Simulation summary

When unstrained CoFe (phase not stated) is measured, the band gap is 0 eV (metallic, no gap). B2 CoFe (space group Pm-3m) (+1% equibiaxial strain in (001)) was studied in r2SCAN+rVV10, where its calculated energy band gap equals 0.0 eV.

In experiments on SiC (P63mc), the band gap is 3.3 eV (4H, approximate). 4H-SiC (space group P63mc) (starting from P63mc structure 2) was studied in DFT-PBEsol, where its calculated energy band gap equals 2.1 eV.

MoReTe4 (space group Cm) was studied in DFT-PBE, where its calculated energy band gap equals 0.0 eV.

Within DFT (LDA), ordered MoS0.5Se1.5 (space group P3m1) (+0.75% equibiaxial strain in (0001)) is found to have a calculated energy band gap of 0.6 eV.

ordered Ge0.5Si0.5O2 (space group Cmmm) (in the SnSiO4 lattice) was studied in hybrid DFT (HSE06), where its calculated energy band gap equals 2.9 eV.

Within HSE06@PBE, ordered Mg0.75Zn0.25O (space group P4/mmm) (-4.5% [001] uniaxial strain, lateral dimensions fixed) is found to have a calculated energy band gap of 5.3 eV.

Within SCAN, ordered In0.5GaAl0.5O3 (space group R3) is found to have a calculated energy band gap of 3.3 eV.

Within HSEsol, WMo3Te8 (space group Imm2) (at 3 GPa) is found to have a calculated energy band gap of 1.0 eV.

In experiments on GeSb4Te7 (amorphous), the optical gap is 0.5 eV (film, optical transmission). hexagonal GeSb4Te7 (space group P-3m1) was studied in HSE06@PBE (remark: doubtful: the step to a band edge, which was taken from another method's bands, may not hold here), where its calculated energy band gap equals 0.2 eV.

InScO3 (space group P3m1) (+1.2% equibiaxial strain in (11-20)) was studied in hybrid DFT (HSE06), where its calculated energy band gap equals 3.5 eV.

Within LAK, In6NI3 (space group Fm-3m) is found to have a calculated energy band gap of 0.0 eV.

ordered PbHf0.5Ti0.5O3 (space group P4/mmm) was studied in DFT-PBE, where its calculated energy band gap equals 1.7 eV.